First-principles data

Calculations on F6 In2 Ti1 (P-3m1, #164) with HSE06 yield a formation energy per atom of -2.8 eV atom⁻¹.
With LDA, we obtain for In1 Y1 Zn1 (C2/m, #12) (remark: doubtful: it includes the strain energy of another functional's geometry) a formation energy per atom of -0.5 eV atom⁻¹.
Calculations on Mo1 Re3 S4 Te4 (R3m, #160) with LDA (remark: doubtful: it includes the strain energy of another functional's geometry) yield a formation energy per atom of -0.5 eV atom⁻¹.
Calculations on Fe2Pt6CuAg (Cm) with LDA (remark: doubtful: it includes the strain energy of another functional's geometry) yield a formation energy per atom of 0.0 eV atom⁻¹.
Calculations on B2 Ca1 Fe2 (I4/mmm, #139) with PBEsol yield a formation energy per atom of -0.3 eV atom⁻¹.
With SCAN, we obtain for Al1 K3 P2 (C2/c, #15) (remark: doubtful: it includes the strain energy of another functional's geometry) a formation energy per atom of -0.5 eV atom⁻¹.
With r2SCAN, we obtain for C2 Ga1 Sn1 Zr4 (P-6m2, #187) a formation energy per atom of -0.9 eV atom⁻¹.
Calculations on Ge3 Sb2 Se2 Te4 (R3m, #160) with OFR2 (remark: doubtful: it includes the strain energy of another functional's geometry) yield a formation energy per atom of -0.1 eV atom⁻¹.
Calculations on ordered Sn0.5Si0.5C7 (R3m, #160) with SOGGA11 (remark: doubtful: it includes the strain energy of another functional's geometry) yield a formation energy per atom of 0.6 eV atom⁻¹.
With r2SCAN, we obtain for Pd4Cu2InGa (I4/mmm) a formation energy per atom of -0.4 eV atom⁻¹.
Calculations on Ca3N2 (P63/mmc) with PBEsol yield a formation energy per atom of -0.8 eV atom⁻¹. In experiments on Ca3N2 (Ia-3), the formation enthalpy is -439.6 kJ/mol, or -0.9112 eV/atom (298 K).
With LDA, we obtain for Ge1 Ni1 Ta1 (P-62m, #189) a formation energy per atom of -0.4 eV atom⁻¹.